formula	case	theory	remark	Rh 3d5/2 core-level binding energy (CLBE, Fermi-level reference, aligned to one measured peak) [eV]	rhodium 3d5/2 core-electron binding energy shift (ΔCEBE) from the same level in the substrate [eV]
clean Rh(111)	surface Rh atom (bonded to 9 Rh, and to Ti of the adsorbate; 0.1 Å above the adsorbate-free surface's top heavy atom) beside reacted TiI4 (split into I3Ti (on Rh) and I (on Rh)), adsorbed at an areal density of 1.01/nm²	RPBE ΔSCF on r²SCAN+rVV10 geometries	its lab check passed, but had no case like this; other products may be lower	307.10	-0.12